Calculated properties

Q: What does HSE06 give for CsSrIrH6 (space group F-43m)?
A: The calculated minimum vertical band gap is 4.274 eV.

Q: What does r2SCAN give for CdInSbTe (space group R3m)?
A: The calculated minimum vertical band gap is 0.462 eV.

Task: estimate the BEEF-vdW result for MgTl2S4 (space group R-3m) (lattice parameters set to MgTl2Se4 values).
Answer: calculated minimum vertical band gap 0.322 eV

Task: estimate the r2SCAN result for Ba2STe (space group R-3m).
Answer: calculated minimum vertical band gap 2.286 eV